Simulation summary

We ran HSE06 (relaxed in HSE06) on H_i in a melt-quenched a-InGaZnO4 model, dT/dt = -270 K/ps during the quench (168-atom supercell, sample 8) (remark: a learned potential made the glass; the activation energy is too high, to judge by measurements) and found that its long-range E_m from the lowest-energy site in the +1 charge state is 1.22 eV.